Computed values

When the band of the Si-H stretch of SiH bonded to Ge and two Si (2 modes per cell) at the reacting site before the step H* + H* → H2(g) (at two bonded surface atoms (Si-H and Ge-H)) on H/Si(110) (1.3 nm² surface cell) is calculated with DFT-PBEsol, the mean length of the stretching bonds is 1.508 Å. We ran scalar-relativistic r²SCAN on a two-atom system of uncharged Cs and Au in free space (lowest electronic state identified) and found that its highest occupied orbital energy (0.9 Å apart) is -3.07 eV, its highest occupied orbital energy (1 Å apart) is -3.15 eV, its highest occupied orbital energy (1.1 Å apart) is -3.19 eV, its highest occupied orbital energy (1.2 Å apart) is -3.20 eV, its highest occupied orbital energy (1.3 Å apart) is -3.21 eV and its highest occupied orbital energy (1.4 Å apart) is -3.22 eV. We ran RPBE on r²SCAN+rVV10 geometries on Rh adatom on free-standing DV-graphene with 4 rim C atoms exchanged for O (remark: the same calculation in r2SCAN+rVV10 missed its lab check) and found that its binding energy (at its deepest site, against the free atom, positive if bound) is 1.23 eV, its energy relative to the free atom (at the transition state for passing through) is -0.08 eV, its energy relative to an adatom on the pristine sheet (at its deepest site) is -0.32 eV and its energy relative to an adatom on the pristine sheet (at the transition state for passing through) is 0.83 eV. When the aqueous cleavage of the Si-Si bond of SiF-Si across the dimer of a nine-atom cage cut from Si(100) and capped with H (a cluster model of silicon) by OH⁻ (3 further explicit waters, etchant at 1 mol/L, associative path) is calculated with ωB97M-V/SMD//B3LYP-D4 (remark: this method missed its lab check), the gas-phase electronic part of the Gibbs energy barrier at 25 °C is -77.4 kJ/mol, the continuum solvation part of the Gibbs energy barrier at 25 °C is 57.5 kJ/mol, the zero-point part of the Gibbs energy barrier at 25 °C is 0.6 kJ/mol, the thermal enthalpy part of the Gibbs energy barrier at 25 °C is -1.0 kJ/mol and the entropic (-TΔS) part of the Gibbs energy barrier at 25 °C is 57.7 kJ/mol.